Simulation summary

Task: estimate the DFT-PBEsol result for the (001) surface of Ni (Fm-3m) (5.2 Å film).
Answer: E_surf 2.7 J/m2
Experiment gives Ni (Fm-3m) a mean surface energy of 2.28 J/m².

Q: What does DFT-PBE give for a (001) slab of tetragonal tungsten silicide (I4/mmm) (d_slab = 7.8 Å) (remark: doubtful: it includes the strain energy of another functional's geometry)?
A: The E_surf is 2.5 J/m2.

Q: What does DFT-PBEsol give for a (110) slab of vanadium metal (Im-3m) (d_slab = 12.6 Å)?
A: The E_surf is 2.7 J/m2.
In the lab, V (bcc, Im-3m) shows a mean surface energy of 2.5 J/m².

Q: What does RPBE give for a (110) slab of Cu2Co (I4/mmm) (d_slab = 8.7 Å) (remark: doubtful: it includes the strain energy of another functional's geometry)?
A: The E_surf is 1.4 J/m2.

Q: What does PET-OMAD-S (machine-learned potential) give for a (110) slab of Mo6C5 (C2/m) (d_slab = 4.4 Å)?
A: The E_surf is 2.4 J/m2.

Task: estimate the DFT-PBE result for a (11-20) slab of NiPt2CoSi2 (R3m) (d_slab = 5.8 Å).
Answer: E_surf 1.8 J/m2

Task: estimate the WC result for a (001) slab of Pd2Pt (I4/mmm) (d_slab = 11.9 Å) (remark: doubtful: it includes the strain energy of another functional's geometry).
Answer: E_surf 1.9 J/m2

Task: estimate the DFT-PBEsol result for a (100) slab of Ti4CN (I-4m2) (d_slab = 4.2 Å).
Answer: E_surf 2.1 J/m2

Q: What does PET-MAD-S 1.6+D3(BJ) (machine-learned potential) give for a (100) slab of Al4RuOs (C2/m) (d_slab = 8.4 Å)?
A: The E_surf is 2.1 J/m2.

Task: estimate the WC result for the (110) surface of beta-Sn (I41/amd) (8.4 Å film) (remark: doubtful: it includes the strain energy of another functional's geometry).
Answer: E_surf 0.7 J/m2
In the lab, Sn (I41/amd) shows a mean surface energy of 0.69 J/m².

Q: What does DFT (r2SCAN) give for a (010) slab of TiHfSi4 (Amm2) (d_slab = 7.2 Å) (remark: doubtful: it includes the strain energy of another functional's geometry)?
A: The E_surf is 2.0 J/m2.

Q: What does WC give for a (100) slab of iridium ditelluride (C2/m) (d_slab = 10.0 Å) (remark: doubtful: it includes the strain energy of another functional's geometry)?
A: The E_surf is 0.7 J/m2.

Q: What does PBEsol+D3(BJ) give for a (11-20) slab of InAlGaP3 (P3m1) (d_slab = 9.9 Å) (remark: doubtful: it includes the strain energy of another functional's geometry)?
A: The E_surf is 1.1 J/m2.

Task: estimate the DFT-PBE result for a (10-11) slab of titanium(IV) oxide (P3_121) (d_slab = 3.9 Å).
Answer: E_surf 0.5 J/m2
When TiO2 (rutile, P42/mnm) is measured, the mean surface energy is 2.2 J/m² (anhydrous surface).

Q: What does DFT-PBEsol give for a (001) slab of Pt2Mo-type Ni2V (Immm) (d_slab = 15.0 Å)?
A: The E_surf is 3.0 J/m2.

Task: estimate the DFT-PBE result for a (11-20) slab of CuPt-ordered GaInAs2 (R3m) (d_slab = 4.2 Å) (remark: doubtful: it includes the strain energy of another functional's geometry).
Answer: E_surf 0.4 J/m2

Task: estimate the DFT-PBE result for a (11-20) slab of Ga2CO (R3m) (d_slab = 8.2 Å) (remark: doubtful: it includes the strain energy of another functional's geometry).
Answer: E_surf 1.1 J/m2

Q: What does DFT-PBE give for the (110) surface of YInN2 (P4/mmm) (4.8 Å film) (remark: doubtful: it includes the strain energy of another functional's geometry)?
A: The E_surf is 0.7 J/m2.

Q: What does DFT (r2SCAN) give for a (110) slab of B1 indium mononitride (d_slab = 11.5 Å)?
A: The E_surf is 1.8 J/m2.

Q: What does optB88-vdW give for the (11-20) surface of rhombohedral BiAlO3 (R3c) (5.4 Å film) (remark: doubtful: it includes the strain energy of another functional's geometry)?
A: The E_surf is 1.2 J/m2.

Task: estimate the PET-OMat-S (machine-learned potential) result for a (11-20) slab of hexagonal molybdenum monophosphide (d_slab = 6.4 Å).
Answer: E_surf 2.3 J/m2

Task: estimate the DFT (r2SCAN) result for a (010) slab of SnSiO4 (Pc) (d_slab = 16.0 Å) (remark: doubtful: it includes the strain energy of another functional's geometry).
Answer: E_surf 0.8 J/m2

Q: What does PET-OMat-S (machine-learned potential) give for a (100) slab of Ni4As3Bi (Imm2) (d_slab = 5.5 Å)?
A: The E_surf is 0.9 J/m2.

Task: estimate the PET-OMat-S (machine-learned potential) result for a (010) slab of NiPtGeSi (P2_1/m) (d_slab = 3.6 Å).
Answer: E_surf 0.9 J/m2

Q: What does PW91 give for a (11-20) slab of In2CaP2 (P6_3/mmc) (d_slab = 6.0 Å) (remark: doubtful: it includes the strain energy of another functional's geometry)?
A: The E_surf is 0.8 J/m2.

Q: What does DFT (LDA) give for a (11-20) slab of copper thiogallate (P3m1) (d_slab = 5.6 Å) (remark: doubtful: it includes the strain energy of another functional's geometry)?
A: The E_surf is 0.6 J/m2.

Task: estimate the DFT-PBE result for a (111) slab of FeSr2H6 (Fm-3m) (d_slab = 8.6 Å) (remark: doubtful).
Answer: E_surf 0.5 J/m2

Q: What does MACE-MPA-0 (machine-learned potential) give for a (010) slab of Ga2InP3 (Imm2) (d_slab = 17.7 Å)?
A: The E_surf is 0.6 J/m2.

Task: estimate the SevenNet-l3i5 (machine-learned potential) result for a (001) slab of Co2GeSi (P2_1) (d_slab = 13.5 Å).
Answer: E_surf 1.6 J/m2

Q: What does revPBE give for a (11-20) slab of ZrHfN2 (P-6m2) (d_slab = 6.3 Å) (remark: doubtful: it includes the strain energy of another functional's geometry)?
A: The E_surf is 2.5 J/m2.

Q: What does SevenNet-0 (machine-learned potential) give for a (001) slab of Cd2Au3 (C2/m) (d_slab = 4.7 Å)?
A: The E_surf is 0.6 J/m2.

Q: What does DFT (r2SCAN) give for the (100) surface of MoSi2-type Zr2Pd (I4/mmm) (6.6 Å film) (remark: doubtful: it includes the strain energy of another functional's geometry)?
A: The E_surf is 1.9 J/m2.